We ran r2SCANh on Ba3SrO4 [Pm-3m] and found that its E_form is -2.77 eV/atom. When the (211) surface of RbPO2F2 [Pnma] is calculated with PBEsol, the surface energy γ is 0.12 J m⁻². We ran r2SCAN on SrIr2P2 [P3_221] and found that its E_form is -1.04 eV/atom. When cubic spinel ZnIn2O4 is calculated with a photodiode's simulation (drift-diffusion, with HSE06's gap and AMSET on r2SCAN's bands), the photodiode 3 dB bandwidth is 13.10 GHz, the efficiency-bandwidth product is 13.10 GHz, the J_sat is 675.0 A/cm² and the QE (λ = 193 nm) is 100 %. When L10 NiCu is calculated with r2SCAN, from the Fermi surface, the directionally averaged Drude plasma energy is 6.41 eV. When NiTiO3 [R3c] is calculated with r2SCAN+U, the calculated min. direct gap is 3.11 eV. We ran r2SCAN+D4 on Bi4SiTe7 [P-3m1] and found that its E_form is -0.17 eV/atom. We ran r2SCAN, averaged at 300 K, over all directions on Lu2GeI2 [R-3m] and found that its average effective mass of holes is 0.83 m0. When hexagonal antiperovskite Ba3BiN is calculated with r2SCAN's bands fitted to HSE06's (with spin-orbit coupling), the E_CBM − E_VBM of the bands used (HSE06+SOC) is 0.99 eV. When graphite (C) [P63/mmc] is calculated with Meep, on r2SCAN+rVV10, the extinction ratio of the wire-grid polariser at a wavelength of 193 nm is 3.6 dB and the transmission of the wire grid at 193 nm is 20 %. When the CuNpS2 (011) surface [P2_1/c] is calculated with r2SCAN, the surface energy γ is 0.61 J m⁻². We ran r2SCAN on L11 PdPt and found that its E_form is -0.04 eV/atom.